{"compound": "a-InGaZnO4 (cooling rate 270 K/ps)", "system": "O atom (bonded to 1 In, 1 Ga and 1 Zn at 1.80 to 2.15 Å), pristine, quenched model 3", "method": "r2SCAN with semicore states", "remark": "such values missed their lab check; a learned potential made the glass", "¹⁷O quadrupolar coupling constant C_Q [MHz]": 5.58}